Computed values

Task: estimate the DFT-HSE06 result for S3 Zr2 [C2/m, no. 12].
Answer: DOS near EF (about ±0.2 eV) 0.400 states/eV per atom

Task: estimate the SevenNet-0 (machine-learned potential) result for As substituting for Si in Sc2SiS [Cmcm] (1 in 8).
Answer: substitution energy E_sub -0.5 eV

Q: What does HSEsol give for the neutral point defect Ga_Cr in Cr2 Fe1 Ga1 N1 [P4/mmm, no. 123] (30 atoms per supercell)?
A: The net μ_spin per cell is 50.12 μB and the largest atomic spin magnetic moment is 2.864 μB.

Task: estimate the MS-PBEl result for Pb4 S1 Se4 Sn1 [C2/m, no. 12] (remark: doubtful: it includes the strain energy of another functional's geometry).
Answer: heat of formation -0.4 eV per atom

Q: What does r2SCAN+rVV10+SOC give for Cd1 Pb4 S5(1 1 0) [I4, no. 79] (film 19.4 angstroms in thickness)?
A: The computed direct band gap is 1.074 eV.

Task: estimate the DFT-r2SCAN result for As substituting for Al (next to 9 Al and 5 Ru) in Ru2Al3 [I4/mmm] (1 in 27).
Answer: DOS near EF (about ±0.4 eV) 0.268 states/eV per atom

Task: estimate the DFT-r2SCAN result for the point defect Zn_Ga (8-fold site) in Ga3 La2 Pd1 Pt4 [C222, no. 21] (1-in-9 replacement).
Answer: DOS near EF (about ±0.4 eV) 0.447 states/eV per atom

Task: estimate the HISS result for the (110) surface of MgFeRhPt [F-43m] (4.3 Å film).
Answer: computed bandgap energy 0.0 eV

Task: estimate the DFT-PBEsol result for the point defect Cu_Pd in face-centered cubic palladium (1-in-27 replacement).
Answer: substitution energy E_sub -0.3 eV

Task: estimate the N12 result for Pt7 Sn3 [C2/m, no. 12] (remark: doubtful: it includes the strain energy of another functional's geometry).
Answer: heat of formation -0.5 eV per atom

Q: What does DFT-HSE06 give for a (110) film of TiNiGe (about 8 Å thick (on the ordered crystal's own axes))?
A: The E_vac − E_CBM is 3.8 eV.

Task: estimate the DFT-r2SCAN result for the point defect Mn_In in In1 Ni3 [Pm-3m, no. 221] (1-in-8 replacement) (remark: doubtful: the average over energy may be far from the value at the Fermi level itself, and can even change the other way).
Answer: spin polarization near EF -45.56 %

Task: estimate the DFT-PBEsol result for ordered LaP0.2Sb0.8 [I4/mmm, no. 139].
Answer: average volume per atom 32 Å³/atom

Q: What does DFT-r2SCAN give for Au3 Ba1 Bi3(0001) [P63/m, no. 176] (film 9.6 angstroms in thickness)?
A: The E_vac − EF is 4.0 eV.

Task: estimate the DFT-r2SCAN result for Nb4 W3(0 1 0) [Cm, no. 8] (film 6.4 angstroms in thickness).
Answer: E_vac − EF 3.9 eV

Task: estimate the PET-OMat-S (machine-learned potential) result for ordered AgGaTe0.25S0.25Se1.5 [P1, no. 1] (remark: doubtful: the cell and its end members may not have kept one structure).
Answer: Ag2Ga2SSe3–Ag2Ga2TeSe3 mixing energy (P1 endmembers as reference) -17.27 meV atom⁻¹